First-principles data

With optB88-vdW//rev-vdW-DF2, we obtain for the reaction Al(N(CH3)2)2(EtCp)* → Al(N(CH3)2)(EtCp)* + N(CH3)2* on Al-terminated Ni2Al3(10-11) (remark: the same calculation in rev-vdW-DF2 missed its lab check; an adsorbate's ring lies on the surface, and has nearly left its metal; the barrier may be far too high, as the path may not begin at the reactant's lowest pose) an activation energy (E<sub>a</sub>) relative to the adsorbed reactant state of 0.85 eV.
Calculations on gaseous Nb(NtBu)F2 (name: (tert-butylimido)difluoroniobium) with binary-encounter-Bethe (BEB) theory on G0W0 levels//ωB97X-D3(BJ) (remark: not checked against measurements) yield a total electron ionization cross section at 70 eV of 20.4 Å², a total electron ionization cross section at 100 eV of 20.3 Å², a total electron ionization cross section at 200 eV of 16.7 Å², a total electron ionization cross section at 500 eV of 10.1 Å² and a total electron ionization cross section at 1000 eV of 6.18 Å².
With HSE06, we obtain for F on O's site next to interstitial F in monoclinic ZrO2 [P21/c] (charge +1, spin 1/2, on the O site with 3 Zr at a mean 2.09 Å, about C1 symmetry, nucleus: F with 3 Zr at 2.23 to 2.25 Å, 1 F at 2.24 Å and 3 O at 2.44 to 2.54 Å, part of the defect, 3.53 Å from the atom with the most spin) (remark: in a test radical the isotropic part was over 25% off the all-electron value) an a<sub>iso</sub>(¹⁹F) of -2.08 MHz and a ¹⁹F dipolar hyperfine coupling T (A∥ = A<sub>iso</sub> + 2T) of 1.95 MHz.
With r2SCAN+rVV10//rev-vdW-DF2, we obtain for HCl* → Cl* + H* on Cl-precovered Mo(321) (7.2 Cl atoms/nm²) (surface cell area 1.11 nm²) (remark: the same calculation in rev-vdW-DF2 missed its lab check on clean surfaces' barriers; the saddle has no imaginary mode on a rigid slab; the saddle is mainly another motion than the bond's breaking; the top lies below the separated reactants or products) an activation energy (E<sub>a</sub>) relative to the adsorbed reactant state of -0.01 eV and a reverse E<sub>a</sub> relative to isolated adsorbed products of 2.27 eV.